Calculated properties

Q: What does r2SCAN give for Ga3Al2AsBi4 [Imm2] (constrained to the Ga3Al2AsSb4 lattice)?
A: The mean distance to the nearest neighbour is 2.605 Å and the mean distance from the Bi site to its 4 nearest neighbours is 2.658 Å.

Q: What does MN15-L give for Co2MnNiB2 [Fmm2] (+2.25% shear strain between [001] and [100]) (remark: doubtful)?
A: The net moment is 0.22 μB per atom.

Q: What does PBEsol give for SrCuAgPbSSe3 [P1]?
A: The energy of formation is -0.58 eV per atom.

Task: estimate the LDA result for LaCo3Pd2 [Cmmm].
Answer: net moment 0.77 μB per atom